Computed values

mTASK predicts that neutral Nᵢ in tetragonal BaTa₅O₈ (P4/m, No. 83) (supercell of 28 atoms) has a DOS near E_F (about ±0.4 eV) of 0.184 states/eV per atom.
MS-PBEl gives neutral V_Al in tetragonal Ba₂Al (I4/mmm, No. 139) (supercell of 27 atoms) a DOS near E_F (about ±0.4 eV) of 0.932 states/eV per atom.
DFT-PBEsol gives Pt_Pd (site 1 of 4) in trigonal Pd₁₃Al₉ (P-3m1, No. 164) (1-in-26 replacement) a DOS near E_F (about ±0.4 eV) of 0.314 states/eV per atom.
mBEEF predicts that trigonal Ti₂Ge (P31m, No. 157) has a DOS near E_F (about ±0.4 eV) of 0.685 states/eV per atom.
r2SCAN+SOC gives Tl substituting for Al in AuAl (Pnma) (6.25% Tl) a DOS near E_F (about ±0.4 eV) of 0.238 states/eV per atom.
HSE06+D3(BJ) gives As_Se (site 7 of 10) in trigonal ZrSnPt₃Se₁₀ (P3m1, No. 156) (1-in-30 replacement) a DOS near E_F (about ±0.4 eV) of 0.115 states/eV per atom.
DFT-r2SCAN predicts that Zn substituting for In (next to 4 Ag and 8 Ti) in Ti4AgIn3 (Fmmm) (1 in 12) has a DOS near E_F (about ±0.4 eV) of 0.965 states/eV per atom.
DFT-r2SCAN gives Cd_Au in purple plague (AuAl₂) (1-in-8 replacement) a DOS near E_F (about ±0.4 eV) of 0.268 states/eV per atom.
r2SCAN-L gives monoclinic Nb₄WAl (C2/m, No. 12) a DOS near E_F (about ±0.4 eV) of 0.955 states/eV per atom.
DFT-r2SCAN gives Mn substituting for V (8-fold site) in V5W4 (I4/mmm) (1 in 15) a DOS near E_F (about ±0.4 eV) of 0.932 states/eV per atom.
DFT-r2SCAN predicts that neutral Si_Ni in orthorhombic TiNiSi (Pnma, No. 62) (supercell of 24 atoms) has a DOS near E_F (about ±0.4 eV) of 0.541 states/eV per atom.
optB88-vdW predicts that F substituting for O (next to 2 W) in WTiO4 (Pmc21) (1 in 16) (remark: doubtful: the average over energy may be far from the value at the Fermi level itself, and can even change the other way) has a DOS near E_F (about ±0.4 eV) of 0.372 states/eV per atom.
DFT-r2SCAN predicts that CaAl4 (I4/mmm) has a DOS near E_F (about ±0.4 eV) of 0.302 states/eV per atom.
r2SCAN+rVV10 gives neutral V_Ta (site 2 of 2) in orthorhombic ZrTa₂MoS₈ (Pmm2, No. 25) (supercell of 24 atoms) (remark: doubtful: the cell, or its vacuum, may be too small for this result) a DOS near E_F (about ±0.4 eV) of 0.301 states/eV per atom, a spin polarisation near the Fermi level of 24.93 %, a total magnetic moment per cell of 2.996 μ_B and a max. atomic spin moment m_s of 0.502 μ_B.
DFT-r2SCAN gives orthorhombic RuWO₅ (Pmma, No. 51) (remark: doubtful: the average over energy may be far from the value at the Fermi level itself, and can even change the other way) a DOS near E_F (about ±0.4 eV) of 0.186 states/eV per atom.
DFT-PBEsol predicts that monoclinic Hf₂Ti₃VN₆ (Pm, No. 6) has a DOS near E_F (about ±0.4 eV) of 0.476 states/eV per atom, a spin polarisation near the Fermi level of 13.04 % and a max. atomic spin moment m_s of 0.751 μ_B.
DFT-PBEsol gives hexagonal ScCr₆Ge₆ (P6/mmm, No. 191) a DOS near E_F (about ±0.4 eV) of 0.792 states/eV per atom.
DFT-HSE06 predicts that orthorhombic TiNbIr₂Co₂ (Amm2, No. 38) has a DOS near E_F (about ±0.4 eV) of 0.455 states/eV per atom.
r2SCAN+D3(BJ) gives a neutral Al-on-In antisite in Zr2InAl (P4/mmm) (32-atom cell) (remark: doubtful: the average over energy may be far from the value at the Fermi level itself, and can even change the other way) a DOS near E_F (about ±0.4 eV) of 0.623 states/eV per atom.
DFT-HSE06 predicts that Bi_S in tetragonal PtRh₂S₄ (I4₁/amd, No. 141) (1-in-16 replacement) has a DOS near E_F (about ±0.4 eV) of 0.321 states/eV per atom.
TM gives neutral V_Se (next to 2 Nb and 1 Pd) in monoclinic PdNb₂S₂Se₄ (C2/m, No. 12) (supercell of 27 atoms) a DOS near E_F (about ±0.4 eV) of 0.349 states/eV per atom.
N12 predicts that neutral V_Y in rhombohedral YFeGe₂ (R-3m, No. 166) (supercell of 32 atoms) (remark: not the ground state) has a DOS near E_F (about ±0.4 eV) of 0.885 states/eV per atom, a spin polarisation near the Fermi level of -31.54 % and a max. atomic spin moment m_s of 1.681 μ_B.
DFT-r2SCAN gives As substituting for Sn in Ti2NbSn (P42/mmc) (1 in 8) a DOS near E_F (about ±0.4 eV) of 1.257 states/eV per atom.
DFT-HSE06 gives neutral V_Cu (site 4 of 6) in γ1-Cu₉Al₄ (supercell of 52 atoms) a DOS near E_F (about ±0.4 eV) of 0.164 states/eV per atom.
r2SCAN-L predicts that neutral V_Ag (10-fold site) in orthorhombic Ca₅Ag₃ (Fmmm, No. 69) (supercell of 32 atoms) has a DOS near E_F (about ±0.4 eV) of 0.729 states/eV per atom.
DFT-PBEsol gives Se_O (6-fold site) in orthorhombic SrCu₂O₃ (Cmmm, No. 65) (1-in-18 replacement) a DOS near E_F (about ±0.4 eV) of 0.309 states/eV per atom.
DFT-HSE06 gives PtAlO4 (I41md) a DOS near E_F (about ±0.4 eV) of 0.387 states/eV per atom.
DFT-r2SCAN predicts that neutral V_Ti (site 2 of 3) in monoclinic Ti₃MoNi₄Si₄ (Pm, No. 6) (supercell of 24 atoms) has a DOS near E_F (about ±0.4 eV) of 0.532 states/eV per atom.
HSEsol predicts that monoclinic ScCu₅Ga₆Si (Cm, No. 8) (dopants on nearby sites) has a DOS near E_F (about ±0.4 eV) of 0.214 states/eV per atom.
DFT-r2SCAN predicts that cubic GdNi₇O₁₂ (Im-3, No. 204) has a DOS near E_F (about ±0.4 eV) of 0.342 states/eV per atom, a spin polarisation near the Fermi level of -11.47 % and a max. atomic spin moment m_s of 6.753 μ_B.
DFT-PBEsol predicts that neutral V_N (next to 2 Ti and 4 Zr) in monoclinic Zr₂TiN₂ (C2/m, No. 12) (supercell of 30 atoms) has a DOS near E_F (about ±0.4 eV) of 0.509 states/eV per atom.
DFT-HSE06 predicts that Hf_Ti in tetragonal Ti₂InGa (P4/mmm, No. 123) (1-in-16 replacement) has a DOS near E_F (about ±0.4 eV) of 0.480 states/eV per atom.